| Formula | System | Theory | Remark | Co-adsorption energy of both molecules before reaction (negative if bound) [eV] | Reaction energy (from the separated reactants to the separated products) [eV] | Reaction energy (from the separated reactants to the separated products, at the best site found) [eV] | Reaction energy (from the separated reactants to the adsorbed products, before desorption) [eV] | Desorption energy of the gaseous product [eV] |
|---|---|---|---|---|---|---|---|---|
| α-cristobalite SiO2(101) with 4.9 single silanols per nm² | reaction O-H* + SiCl4 + NMe3 → O-SiCl3* + NMe3·HCl (first ligand exchange), 1.63 nm² cell | rev-vdW-DF2//r2SCAN+rVV10 | not checked against measurements | -1.31 | -1.05 | -1.19 | -2.37 | 1.33 |